Pt₂Te₃ (space group R-3m, #166) by rSCAN -> N(E) within ~0.4 eV of E_F 0.297 states/eV per atom
Hf₂TaS₄Se₂ (space group P3m1, #156), neutral vacancy on the S sublattice (VS) (site 2 of 4), calculated in a cell of 36 atoms by r2SCAN meta-GGA (remark: doubtful: the average over energy may be far from the value at the Fermi level itself, and can even change the other way) -> N(E) within ~0.4 eV of E_F 0.208 states/eV per atom
A15 triniobium aluminide (space group Pm-3n, #223), Au substitutional on Nb (AuNb), site fraction 1/24 by HSE06 hybrid DFT -> N(E) within ~0.4 eV of E_F 0.744 states/eV per atom
Pd₅CdP (space group P4/mmm, #123), neutral Pd antisite on the Cd site (PdCd), calculated in a cell of 28 atoms by SCAN+rVV10 -> N(E) within ~0.4 eV of E_F 0.479 states/eV per atom